Formula	Symmetry	System	Functional	Remark	Result
Sc2C	P-3m1, #164	Ag(Sc) center, 5.56% Ag	LDA	-	DOS within ~0.4 eV of EF 0.772 states/eV per atom
BiSn3Cu4	Pmm2, #25	-	HSE	-	DOS within ~0.4 eV of EF 0.321 states/eV per atom
Sc4TiO4Se4	C2/m	(100) surface, 13.1 Å film	MACE-MPA-0 (machine-learned potential)	-	specific surface energy 0.7 J/m²
Cd2Th	P6/mmm, #191	-	r²SCAN	-	atomic volume 25 Å³ per atom
IrMnBaAs2(100) slab	I-4m2, #119	3.9 Å film	r²SCAN	not the ground state	DOS within ~0.2 eV of EF 0.365 states/eV per atom; largest single-site spin moment (m_max) 4.055 μB
PtHg	-	(110) film, about 8 Å thick, with Ag for the outermost Hg	GGA-PBEsol	-	DOS within ~0.2 eV of EF 0.481 states/eV per atom
ZrNi2Si2	I4/mmm	V substituting for Zr, 1 in 5	r²SCAN+rVV10	-	DOS within ~0.4 eV of EF 0.574 states/eV per atom; spin polarisation of the electronic states near the Fermi level 0.33 %; total spin magnetic moment of the cell 1.38 μB; largest single-site spin moment (m_max) 1.959 μB
B1 NbC	-	Rh(Nb) center, 1 in 27	HSE	-	DOS within ~0.4 eV of EF 0.326 states/eV per atom
MnPdCu4	F-43m	Re substituting for Mn, 1 in 4	GGA-PBEsol	-	substitution energy E_sub 1.1 eV
FrAgF5	C2/m	-	GGA-PBEsol	-	incompressibility 21 GPa
RhMoZrHf	P4mm, #99	Pd(Rh) center, 1 in 8	r²SCAN+D3(BJ)-ATM+SOC	doubtful: it includes the strain energy of another functional's geometry	substitution energy E_sub 0.3 eV
ZrGeO4	C2/c, #15	Ta(Zr) center, 1 in 4	PBEsol+SOC	-	total spin magnetic moment of the cell 0.988 μB; largest single-site spin moment (m_max) 0.650 μB; largest orbital moment magnitude on any atom 0.193 μB
L12 Pt3Co(111) slab	-	4.4 Å film	HSE	-	electron work function 5.3 eV
CuAgCa4N2(110) slab	Amm2, #38	7.1 Å film	r²SCAN	-	computed Eg 0.0 eV
SnHfO4	Pmmm, #47	V(Sn)^0 center (site 2 of 2), 24-atom cell, from the pure elements	optB86b-vdW	doubtful: it includes the strain energy of another functional's geometry	formation energy E_f 12.4 eV
Bi2Co2TaSc(100) slab	Pmn21, #31	8.6 Å film	GGA-PBEsol	-	IP 4.1 eV
MgPbSn2Te4	P2/m	neutral Pb-on-Te antisite (next to 1 Mg, 2 Pb and 3 Sn), 32-atom cell	GAM	-	computed energy gap between occupied and unoccupied states 0.000 eV
NaLi3N12	C2/m	-	PET-MAD-S 1.6 (machine-learned potential)	-	incompressibility 34 GPa
Al2IrSc(001) slab	Cmcm, #63	7.0 Å film	r²SCAN	-	DOS within ~0.2 eV of EF 0.438 states/eV per atom
V4MoMn5	P4/mmm	(110) surface, 8.1 Å film	GGA-PBEsol	-	specific surface energy 3.3 J/m²
Mn2Cr3FeO8	R-3m	-	PBEsol+DMFT	-	maximum long-time d-shell magnetic moment in the paramagnetic phase 4.795 μB; instantaneous d-shell moment (maximum over sites) 4.816 μB
Ga2In3N5	Imm2, #44	V(Ga)^0 center, 30-atom cell	HSE	-	computed largest Eg near the Fermi energy 1.180 eV; computed energy gap between occupied and unoccupied states 1.180 eV; total spin magnetic moment of the cell 3 μB; largest single-site spin moment (m_max) 0.751 μB
W5NbTa4	P4/mmm, #123	Sn(Nb) center, 1 in 4	GGA-PBEsol	-	substitution energy E_sub 1.6 eV
ZnRhHf4	P4/mmm, #123	Nb(Hf) center (13-fold site), 1 in 16	r²SCAN	-	cell length a 3.250 Å; lattice constant c 10.74 Å; average distance from the dopant site to its 13 nearest neighbors 3.045 Å; change in average atomic volume -0.755 %